DFT results

Q: What does MACE-MPA-0 (machine-learned potential) give for Hf3TiP4 [P2/c] (remark: without LO-TO splitting)?
A: The maximum zone-center phonon frequency (no LO-TO splitting) is 347 1/cm.

Task: estimate the HSE result for triclinic Ag3Cu3P2S8 [P1].
Answer: V/N 20 Å3/atom

Q: What does DD-r2SCANH give for tetragonal Na2LiSbSe4 [I-4]?
A: The calculated smallest valence-to-conduction band gap at the same k-point is 3.099 eV and the median optical transition energy is 6.640 eV.

Task: estimate the WC result for L12 VPd3 (+1.5% uniaxial strain along [001]) (remark: doubtful).
Answer: ⟨v_F⟩ 2.088 10⁵ m/s

Task: estimate the LDA result for orthorhombic HfSnO4 [Pmn21].
Answer: V/N 12 Å3/atom

Task: estimate the TPSS result for Bi2AsSeCl [I-4m2].
Answer: electronic density of states near the Fermi level (within about 0.2 eV) 0.094 states/eV per atom

Task: estimate the PET-OMat-S (machine-learned potential) result for hexagonal MgNi2Te3 [P6322] (+0.8% biaxial strain in the (0001) plane).
Answer: strain energy E_s 0.849 meV per atom and avg. in-plane stress (+ = tension) 0.827 GPa

Q: What does r2SCAN+SOC give for rhombohedral BaMgZn2 [R3m] (-2% uniaxial strain along [0001]) (remark: doubtful)?
A: The strain energy E_s is 1.649 meV per atom.

Task: estimate the GGA-PBEsol result for Pt3Ni4 [Immm] (spins alternating (110) planes).
Answer: total magnetic moment per atom 0.0 μB per atom

Q: What does SevenNet-l3i5 (machine-learned potential) give for monoclinic FeCo3Pd4Ni6 [Pm]?
A: The V/N is 13 Å3/atom.

Q: What does PET-MAD-S 1.6 (machine-learned potential) give for rhombohedral PbIn2SnO6 [R-3] (at 1.5 GPa)?
A: The V/N is 16 Å3/atom.

Task: estimate the TASK result for tetragonal CO2 (carbon dioxide) [P42/mnm] (at 2 GPa) (remark: doubtful).
Answer: hole effective mass m_h* harmonically averaged over directions 2.554 mₑ